{"compound": "Rh4NiIn5", "space_group": "P4/mmm, no. 123", "system": "(110) facet, 6.6 Å slab", "method": "r2SCAN+rVV10", "work function [eV]": 4.6}
{"compound": "YMn2GeSi", "system": "(100) film, about 8 Å thick, with Cr for the outermost Mn", "method": "DFT-HSE06", "remark": "doubtful", "work function [eV]": 4.2}
{"compound": "HfPd2In", "system": "(110) film, about 10 Å thick, with Mg for the outermost In", "method": "mTASK", "work function [eV]": 3.6}
{"compound": "YCo2Zn", "space_group": "R3m", "system": "(11-20) surface, 4.0 Å film", "method": "DFT-HSE06", "remark": "doubtful", "work function [eV]": 3.9}
{"compound": "Ta5Fe", "space_group": "P4/mmm", "system": "(101) surface, 12.1 Å film", "method": "DFT-HSE06", "work function [eV]": 3.7}
{"compound": "Zr2Ti2C3", "space_group": "C2/m, no. 12", "system": "(001) facet, 5.3 Å slab", "method": "DFT-r2SCAN", "work function [eV]": 3.4}
{"compound": "Ti4SiC2S", "space_group": "P-6m2, no. 187", "system": "(11-20) facet, 7.7 Å slab", "method": "HSEsol", "work function [eV]": 3.5}
{"compound": "Ca2LaN2", "space_group": "R-3m, no. 166", "system": "(11-20) facet, 5.5 Å slab", "method": "HISS", "work function [eV]": 2.2}
{"compound": "Ta4WMo", "space_group": "P4/mmm", "system": "(110) surface, 4.5 Å film", "method": "N12", "work function [eV]": 4.3}
{"compound": "Cu3In", "space_group": "P63/mmc", "system": "(0001) surface, 8.6 Å film", "method": "PBEsol+D3(BJ)", "work function [eV]": 4.6}
{"compound": "HfGe", "space_group": "Cmcm, no. 63", "system": "(010) facet, 10.0 Å slab", "method": "r2SCAN+D3(BJ)+SOC", "work function [eV]": 3.8}
{"compound": "platinum", "space_group": "P63/mmc, no. 194", "system": "(10-10) facet, 9.5 Å slab", "method": "DFT-PBEsol", "work function [eV]": 5.6, "measured": "Pt (Fm-3m): work function = 5.6 eV (before Cs adsorption)"}
{"compound": "PdZrAs2", "system": "film with its surfaces parallel to the (100) planes, thickness: approx. 8 Å, indexing: ordered cell, substitution: Pt for outermost Pd", "method": "WC", "work function [eV]": 4.5}
{"compound": "Nb3Ga2C", "space_group": "P4132, no. 213", "system": "(001) facet, 8.8 Å slab", "method": "DFT-PBEsol", "work function [eV]": 4.0}
{"compound": "PdCu2", "space_group": "I4/mmm, no. 139", "system": "(001) facet, 17.8 Å slab", "method": "DFT (LDA)", "work function [eV]": 4.8}
{"compound": "MnNiCu2", "space_group": "I4/mmm, no. 139", "system": "(100) facet, 7.0 Å slab", "method": "DFT-r2SCAN", "work function [eV]": 4.3}